First-principles data

## Nb$_{2}$O$_{3}$ [Pbcn], treated as non-magnetic
DFT-r2SCAN results
mean atomic volume: 11.0 A^3/atom

## Cr7Ge [P4/nmm]
DFT-r2SCAN results
mean atomic volume: 13.1 A^3/atom

## ThFe$_{6}$Ni$_{6}$ [P4/nmm]
DFT-r2SCAN results
mean atomic volume: 12.8 A^3/atom

## NaZnFeO$_{3}$ [Cc]
DFT-r2SCAN results
mean atomic volume: 12.9 A^3/atom